Simulation summary

We ran HSE06 (partly with r2SCAN force constants) + T-matrix and Boltzmann transport on a Cl substitutional on N in wurtzite AlN (space group P6₃mc) (charge +2, no free-carrier scattering, 1e20 defects/cm³) (remark: the same calculation in r2SCAN missed its lab check on dopants that give free carriers; the defect's scattering is probably a little low) and found that its mean phonon-defect scattering rate (2 THz) is 0.29 ns⁻¹, its mean phonon-defect scattering rate (3 THz) is 2.1 ns⁻¹, its mean phonon-defect scattering rate (4 THz) is 15 ns⁻¹, its mean phonon-defect scattering rate (6 THz) is 180 ns⁻¹, its mean phonon-defect scattering rate (8 THz) is 140 ns⁻¹ and its mean phonon-defect scattering rate (12 THz) is 130 ns⁻¹.